Computed values

monoclinic hafnium oxide, nitrogen atom occupying an oxygen lattice site next to an oxygen-site vacancy, O sites: CN = 3 to Hf, d$_{avg}$ = 2.08 Å, and CN = 3 to Hf, d$_{avg}$ = 2.08 Å, M = 0 μB (q = +3), 1 μB (q = +2), metastable at q = +2 by r²SCAN (remark: one charge is never the lowest (negative U); the host also self-traps holes; such values missed their lab check) -> emission width at 0 K (hole capture at charge +2) 0.49 eV
4H-silicon carbide, carbon self-interstitial next to an interstitial hydrogen atom, overall spin moment 1 μB when the defect charge is 0, 0 μB when it is -1, metastable arrangement when it is -1 by DD-r2SCAN (remark: such values missed their lab check) -> emission width at 0 K (hole capture at charge -1) 0.43 eV
HZO in #7, carbon atom occupying an oxygen lattice site, O site, 2 Hf + 2 Zr neighbours at a mean 2.19 Å, net moment 0 μB at charge +2 and 1 μB at charge +1, metastable form at charge +2 by r²SCAN (remark: one charge is never the lowest (negative U); the host also self-traps holes; such values missed their lab check) -> emission width at 0 K (hole capture at charge +1) 0.51 eV
diamond cubic silicon in #227, substitutional zinc next to an interstitial copper atom, spin magnetic moments of 1 and 0 μB in charge states 0 and -1, respectively by r²SCAN (remark: such values missed their lab check) -> emission width at 0 K (electron capture at charge 0) 0.08 eV, emission width at 0 K (hole capture at charge -1) 0.05 eV